Q: What does r2SCAN+rVV10 give for the point defect Pt$_{Bi}$ (site 2 of 2) in Bi$_4$GeTe$_7$ (P-3m1, #164) (1 out of 12)?
A: The total magnetic moment per cell is 1 μ_B and the largest local magnetic moment (spin contribution) is 0.264 μ_B.

Task: estimate the r2SCAN result for the neutral point defect V$_{Br}$ (site 1 of 2) in Br$_3$Cs$_4$H (Cmmm, #65) (32-atom host supercell).
Answer: total magnetic moment per cell 1 μ_B and largest local magnetic moment (spin contribution) 0.017 μ_B

Task: estimate the PBEsol result for Sn on the Cr site (Sn_{Cr}) in rhombohedral CrLaO₃ (1 out of 8) (remark: doubtful: the moment doesn't fit the electron count, so bands are partly filled on this k-mesh).
Answer: total magnetic moment per cell 3.292 μ_B and largest local magnetic moment (spin contribution) 2.683 μ_B

Task: estimate the HSE06 result for Co$_6$Ge$_5$Mn$_6$W (P-62m, #189) (large pair separation) (remark: doubtful: the cell, or its vacuum, may be too small for this result).
Answer: total magnetic moment per cell 51.8 μ_B

Task: estimate the LC-ωPBE result for Sn substituting for Se in zinc-blende HgSe (F-43m) (12.5% Sn) (remark: doubtful: the k-mesh, or the interpolation on it, may be too coarse).
Answer: total magnetic moment per cell 0.500 μ_B and largest local magnetic moment (spin contribution) 0.163 μ_B

Task: estimate the HSE12 result for the neutral point defect V$_{Mn}$ (4-fold site) in Mn$_7$O$_{12}$Y (Im-3, #204) (40-atom host supercell) (remark: not the ground state).
Answer: total magnetic moment per cell 49 μ_B and largest local magnetic moment (spin contribution) 3.694 μ_B

Task: estimate the LDA result for the point defect Zn$_{Ga}$ in As$_5$B$_4$Ga (Cm, #8) (1 out of 5) (remark: doubtful: the moment doesn't fit the electron count, so bands are partly filled on this k-mesh).
Answer: total magnetic moment per cell 0.596 μ_B and largest local magnetic moment (spin contribution) 0.132 μ_B

Q: What does PBEsol give for the neutral point defect V$_{Fe}$ in pseudobrookite-type FeO$_5$Ti$_2$ (48-atom host supercell)?
A: The total magnetic moment per cell is 22 μ_B and the largest local magnetic moment (spin contribution) is 3.572 μ_B.

Task: estimate the r2SCAN+D3(BJ) result for the point defect Ge$_{P}$ in HfO$_8$P$_2$Sr (C2/m, #12) (1 out of 6).
Answer: total magnetic moment per cell 1 μ_B and largest local magnetic moment (spin contribution) 0.740 μ_B

Task: estimate the DD-PBE0 result for the point defect Cd$_{In}$ in GaInSeTe (P6$_3$mc, #186) (1 out of 8) (remark: doubtful).
Answer: total magnetic moment per cell 0.500 μ_B and largest local magnetic moment (spin contribution) 0.058 μ_B

Task: estimate the r2SCAN result for a neutral Cr vacancy (site 2 of 2) in RbCrI3 (P-1) (30-atom cell).
Answer: total magnetic moment per cell 18 μ_B and largest local magnetic moment (spin contribution) 3.748 μ_B

Task: estimate the MS1 result for the point defect Re$_{Ge}$ in Ge$_2$N$_2$O (Cmc2$_1$, #36) (25% Re-doped).
Answer: total magnetic moment per cell 1 μ_B and largest local magnetic moment (spin contribution) 0.746 μ_B

Task: estimate the r2SCAN result for the neutral point defect V$_{In}$ in Al$_3$AsInP$_3$ (Cm, #8) (48-atom host supercell).
Answer: total magnetic moment per cell 3 μ_B and largest local magnetic moment (spin contribution) 0.430 μ_B

Task: estimate the TM result for the point defect P$_{O}$ (site 6 of 8) in AlGa$_3$O$_8$Si (Cm, #8) (1 out of 16).
Answer: total magnetic moment per cell 1 μ_B and largest local magnetic moment (spin contribution) 0.330 μ_B

Task: estimate the r2SCAN result for the point defect Cl$_{O}$ in spinel Cu$_2$GeO$_4$ (I4$_1$/amd, #141) (1 out of 16) (remark: doubtful).
Answer: total magnetic moment per cell 0.019 μ_B and largest local magnetic moment (spin contribution) 0.641 μ_B

Task: estimate the LDA+U result for a vanadium-for-magnesium substitution in rock-salt MgO (1 out of 27).
Answer: total magnetic moment per cell 3 μ_B and largest local magnetic moment (spin contribution) 2.571 μ_B